clean surface of InGaZnO4 in the amorphous phase, O atom (in C2H5O; bonded to C, and to 2 Zn of the surface) of reacted Si(OEt)4 (split into C6H15O3Si (on O and Zn) and C2H5O (on Zn)), surface coverage 0.86 nm⁻² by r2SCAN ΔSCF on r2SCAN+rVV10 geometries (remark: not checked against measurements; one small patch, and a learned potential made the glass; other products may be lower) => core-level O 1s binding-energy shift (relative to O bonded to C and Si in gaseous Si(OEt)4) -0.57 eV, initial-state part of the O 1s shift (relative to O bonded to C and Si in gaseous Si(OEt)4) 1.08 eV, final-state (screening) part of the O 1s shift (relative to O bonded to C and Si in gaseous Si(OEt)4) -1.65 eV
SiO2 over Si3N4 (model #2), O atom (bonded to 2 Si at 1.69 to 1.70 Å with an angle of 115°; 2.3 Å from the defect's centre; 2.1 Å into the amorphous Si3N4 from the interface) at a Si dangling bond (backed by three N) (charge 0; spin moment 1 μB; 2.3 Å into the amorphous Si3N4 from the interface) in a stack by r2SCAN ΔSCF on HSE06 geometries (remark: atoms' shifts narrowly missed their lab check; one small model of the interface; the mean of any spin-split line) => core-level O 1s binding-energy shift (relative to the same atom without the defect) 0.00 eV
wurtzite ZnO in P63mc, interstitial H next to interstitial H, charge 0, atom: O with 4 Zn at 1.96 to 2.01 Å, 2.2 Å from the defect by PBEsol ΔSCF on r2SCAN geometries (remark: such values missed their lab check) => core-level O 1s binding-energy shift (relative to the perfect crystal) -0.14 eV
HfO2/SiO2 on a (001)-oriented silicon substrate, O atom (bonded to 2 Si at 1.65 to 1.66 Å with an angle of 139°; 2.6 Å from the defect's centre; 2.9 Å into the amorphous SiO2 from the Si/SiO2 interface at the channel's upper face) at an O vacancy (charge 0; 2.2 Å into the amorphous SiO2 from the Si/SiO2 interface at the channel's upper face) in a stack by PBEsol ΔSCF on HSE06 geometries (remark: atoms' shifts narrowly missed their lab check; one small model of the interface) => core-level O 1s binding-energy shift (relative to the same atom without the defect) -0.38 eV, initial-state part of the O 1s shift (relative to the same atom without the defect) -0.08 eV, final-state (screening) part of the O 1s shift (relative to the same atom without the defect) -0.30 eV
hydroxylated (-111) surface of monoclinic HfO2 with 2.3 terminal and 2.3 bridging OH groups per nm², O atom (bonded to C and Al, and to Hf of the surface) of intact adsorbed AlMe2(OiPr), surface coverage 0.76 nm⁻² by HSE06 ΔSCF on r2SCAN+rVV10 geometries (remark: not checked against measurements) => core-level O 1s binding-energy shift (relative to O bonded to C and Al in gaseous AlMe2(OiPr)) -0.42 eV
a-InGaZnO (In:Ga:Zn = 4:1:1), O atom (neighbours Ga at 2.05 Å (which has 5 O), In at 2.11 Å (5 O), In at 2.24 Å (6 O), In at 2.29 Å (6 O)), defect-free quenched configuration #1 by HSE06 ΔSCF on r2SCAN geometries (remark: not checked against measurements; a learned potential made the glass) => core-level O 1s binding-energy shift (relative to its element's mean in the defect-free film) 0.09 eV
bare (100)-oriented silicon surface with asymmetric dimers in a primitive (2×2) pattern, O atom (bonded to C) of intact adsorbed CO2, surface coverage 0.85 nm⁻² by PBEsol ΔSCF on r2SCAN+rVV10 geometries (remark: not checked against measurements; less sure, as electrons probably drifted into a level that the hole pulls down) => core-level O 1s binding-energy shift (relative to O bonded to C in gaseous CO2) -5.25 eV
monoclinic HfO2(001) on amorphous SiO2, O atom (bonded to 4 Hf at 2.10 to 2.45 Å; 2.4 Å from the defect's centre; 2.5 Å into the monoclinic HfO2 from the interface) at an O vacancy (charge +1; spin moment 1 μB; 1.5 Å into the monoclinic HfO2 from the interface) in a stack by HSE06 ΔSCF (remark: atoms' shifts narrowly missed their lab check; one small model of the interface; the mean of any spin-split line) => core-level O 1s binding-energy shift (relative to the mean line inside the monoclinic HfO2 without the defect) 0.78 eV
film of SiO2 on (001) Si0.75Ge0.25 fully strained to Si, O atom (bonded to 2 Si at 1.60 to 1.61 Å with an angle of 146°; 3.8 Å from the defect's centre; 5.6 Å into the amorphous SiO2 from the interface) at interstitial H (charge -1; 4.3 Å into the amorphous SiO2 from the interface) in a stack by PBEsol ΔSCF on HSE06 geometries (remark: atoms' shifts narrowly missed their lab check; one small model of the interface; the alloy is an ordered stand-in) => core-level O 1s binding-energy shift (relative to the same atom without the defect) -0.56 eV, initial-state part of the O 1s shift (relative to the same atom without the defect) -0.56 eV, final-state (screening) part of the O 1s shift (relative to the same atom without the defect) 0.00 eV
amorphous HfO2 on amorphous InGa3Zn2O8, O atom (bonded to 2 Ga at 1.86 to 1.98 Å and 1 In at 2.22 Å; 2.5 Å from the defect's centre; 2.4 Å into the amorphous InGa3Zn2O8 from the interface) at an O vacancy (charge +2; 2.5 Å into the amorphous InGa3Zn2O8 from the interface) in a stack by HSE06 ΔSCF (remark: atoms' shifts narrowly missed their lab check; one small model of the interface; includes a wider rearrangement of the stack) => core-level O 1s binding-energy shift (relative to the same atom without the defect) 0.59 eV
SiO2 on the polar faces of 4H-SiC, O atom (bonded to 2 Si at 1.58 to 1.75 Å with an angle of 155°; 2.3 Å from the defect's centre; 1.6 Å into the amorphous SiO2 from the interface at the C face (000-1) of 4H-SiC) at interstitial H (charge -1; 1.7 Å into the amorphous SiO2 from the interface at the C face (000-1) of 4H-SiC) in a stack by HSE06 ΔSCF (remark: atoms' shifts narrowly missed their lab check; one small model of the interface; atoms move off their sites) => core-level O 1s binding-energy shift (relative to the mean line inside the amorphous SiO2 without the defect) -2.19 eV
amorphous Si3N4 surface with 4.3 NH2 and 4.3 NH groups per nm², O atom (in CH3O3S; bonded to S, and to Si of the surface) of reacted MeSO3H (split into CH3O3S (on Si) and H (on N)), surface coverage 0.86 nm⁻² by HSE06 ΔSCF on r2SCAN+rVV10 geometries (remark: not checked against measurements; one small patch, and a learned potential made the glass; the surface is metastable, as it has a lower form; other products may be lower) => core-level O 1s binding-energy shift (relative to O bonded to S in gaseous MeSO3H) -1.01 eV
wurtzite AlN in P63mc, O on N's site, charge -1, atom: O with 3 Al at 1.74 to 1.83 Å, part of the defect by r2SCAN ΔSCF (remark: such values missed their lab check) => core-level O 1s binding-energy shift (relative to O on N's site at charge +1) -3.47 eV, initial-state part of the O 1s shift (relative to O on N's site at charge +1) -3.43 eV, final-state (screening) part of the O 1s shift (relative to O on N's site at charge +1) -0.04 eV
amorphous SiO2 with 4.1 OH per nm², O atom (in Cl2MoO; bonded to Mo) of the adsorbed product of the step O-H* + O-MoOCl3* → (O)2MoOCl2* + HCl (earlier: MoOCl4 binds at O-H and loses Cl as HCl), coverage 0.69 per nm² by PBEsol ΔSCF on r2SCAN+rVV10 geometries (remark: not checked against measurements; one small patch, and a learned potential made the glass; the surface is metastable, as it has a lower form; the product may have lower forms) => core-level O 1s binding-energy shift (relative to O bonded to Mo in gaseous MoOCl4) -1.02 eV
Ru(0001), with a quarter layer of O in hcp hollows (2×2), O atom (bonded to C and Si; one of 2 alike) of intact adsorbed Si(OEt)4, coverage 0.99 per nm² by PBEsol ΔSCF on r2SCAN+rVV10 geometries (remark: not checked against measurements; the hole is probably overscreened in this small cell) => core-level O 1s binding-energy shift (relative to O bonded to C and Si in gaseous Si(OEt)4, after adding the adsorbate-free surface's work function) 0.23 eV
a-HfO2/a-In3GaZn2O8 stack, O atom (bonded to 3 Hf at 1.99 to 2.61 Å and 1 Ag at 2.35 Å; bonded to the added Ag; 1.2 Å into the amorphous HfO2 from the interface) at interstitial Ag (charge +1; 0.5 Å into the amorphous In3GaZn2O8 from the interface) in a stack by PBEsol ΔSCF on HSE06 geometries (remark: atoms' shifts narrowly missed their lab check; one small model of the interface; includes a wider rearrangement of the stack; atoms move off their sites; includes this model's interface dipole) => core-level O 1s binding-energy shift (relative to the mean line inside the amorphous In3GaZn2O8 without the defect) 0.00 eV, initial-state part of the O 1s shift (relative to the mean line inside the amorphous In3GaZn2O8 without the defect) 0.07 eV, final-state (screening) part of the O 1s shift (relative to the mean line inside the amorphous In3GaZn2O8 without the defect) -0.07 eV
HfO2/SiO2 bilayer on (001)-oriented Si0.75Ge0.25 epitaxially strained to the Si lattice, O atom (bonded to 2 Si at 1.61 to 1.63 Å with an angle of 147°; 2.6 Å into the amorphous SiO2 from the Si0.75Ge0.25/SiO2 interface at the channel's lower face) in a stack by r2SCAN ΔSCF on HSE06 geometries (remark: atoms' shifts narrowly missed their lab check; one small model of the interface; the alloy is an ordered stand-in) => core-level O 1s binding-energy shift (relative to the mean line inside the amorphous SiO2 on the channel's upper face) 0.01 eV
α-Al2O3 in R-3c, vacancy of O next to a vacancy of O, charge +2, atom: O with 4 Al at 1.89 to 1.94 Å, 2.4 Å from the defect by PBEsol ΔSCF on r2SCAN geometries (remark: such values missed their lab check) => core-level O 1s binding-energy shift (relative to the perfect crystal) 0.90 eV
Ti3AlC(001)/amorphous HfO2/Ti3AlC(001), O atom (bonded to 3 Hf at 1.98 to 2.27 Å; 4.3 Å into the amorphous HfO2 from the electrode's outer plane) in a stack by PBEsol ΔSCF on r2SCAN geometries (remark: atoms' shifts narrowly missed their lab check; one small model of the interface; the stack's own moments are left out; the shift's zero is unsure by a few tenths of an eV) => core-level O 1s binding-energy shift (relative to the mean line 3 to 5.5 Å from the metal in the amorphous HfO2) -0.32 eV, initial-state part of the O 1s shift (relative to the mean line 3 to 5.5 Å from the metal in the amorphous HfO2) -0.33 eV, final-state (screening) part of the O 1s shift (relative to the mean line 3 to 5.5 Å from the metal in the amorphous HfO2) 0.01 eV
a-InGaZnO (In:Ga:Zn = 1:1:2), O atom (neighbours Zn at 1.96 Å (which has 4 O), In at 2.05 Å (4 O), In at 2.14 Å (5 O); 2.45 Å from the defect) at an O vacancy (charge +2; the missing O was bonded to 2 In and 1 Ga; nearest metals In at 2.2 Å, Ga at 2.5 Å, In at 2.5 Å, Zn at 3.4 Å and In at 3.9 Å) by LAK ΔSCF on r2SCAN geometries (remark: not checked against measurements; a learned potential made the glass; includes a lasting rearrangement of the glass; without the cell's charged background, about 0.2 eV higher per unit of positive charge) => core-level O 1s binding-energy shift (relative to its element's mean in the defect-free film) -0.50 eV
unstrained Si0.5Ge0.5(001) with an overlayer of SiO2, O atom (bonded to 2 Si at 1.59 to 1.66 Å with an angle of 134°; 3.4 Å from the defect's centre; 1.5 Å into the amorphous SiO2 from the interface) at a Ge dangling bond (backed by two Si and one Ge) (charge -1; 0.3 Å into the Si0.5Ge0.5 from the interface) in a stack by PBEsol ΔSCF on HSE06 geometries (remark: atoms' shifts narrowly missed their lab check; one small model of the interface; the alloy is an ordered stand-in) => core-level O 1s binding-energy shift (relative to the same atom without the defect) -0.69 eV, initial-state part of the O 1s shift (relative to the same atom without the defect) -0.61 eV, final-state (screening) part of the O 1s shift (relative to the same atom without the defect) -0.08 eV
a-InGaZnO (In:Ga:Zn = 1:3:2), O atom (neighbours Ga at 1.79 Å (which has 4 O), Zn at 1.87 Å (5 O), In at 2.12 Å (4 O); 3.97 Å from the defect) at an O vacancy holding one H (charge -1; as H on metal; the missing O was bonded to 1 In and 3 Ga; nearest metals Ga at 1.8 Å, Ga at 2.2 Å, In at 2.2 Å, Ga at 2.4 Å and Ga at 3.0 Å) by LAK ΔSCF on r2SCAN geometries (remark: not checked against measurements; a learned potential made the glass; metals trap two of the electrons, and in HSE06 such forms are almost never as stable as charge +1; includes a lasting rearrangement of the glass; without the cell's charged background, about 0.2 eV higher per unit of positive charge) => core-level O 1s binding-energy shift (relative to its element's mean in the defect-free film) -0.74 eV
amorphous In2O3, O atom (neighbours In at 2.06 Å (which has 6 O), In at 2.09 Å (5 O), In at 2.09 Å (5 O); 2.43 Å from the defect) at an O vacancy holding two H (charge 0; as two H on metals; the missing O was bonded to 4 In; nearest metals In at 1.8 Å, In at 2.4 Å, In at 2.5 Å, In at 3.1 Å and In at 3.7 Å) by HSE06 ΔSCF on r2SCAN geometries (remark: not checked against measurements; a learned potential made the glass) => core-level O 1s binding-energy shift (relative to its element's mean in the defect-free film) -0.16 eV
a-In-Ga-O (cation ratio In:Ga = 2:1), O atom (neighbours Ga at 1.90 Å (which has 5 O), Ga at 1.99 Å (4 O), In at 2.13 Å (6 O), In at 2.43 Å (6 O); 2.79 Å from the defect) at an O vacancy (charge +2; the missing O was bonded to 1 In and 2 Ga; nearest metals Ga at 2.3 Å, Ga at 2.4 Å, In at 2.4 Å, Ga at 3.1 Å and Ga at 3.1 Å) by LAK ΔSCF on r2SCAN geometries (remark: not checked against measurements; a learned potential made the glass; the structure isn't a minimum in HSE06; includes a lasting rearrangement of the glass; without the cell's charged background, about 0.2 eV higher per unit of positive charge) => core-level O 1s binding-energy shift (relative to its element's mean in the defect-free film) 0.56 eV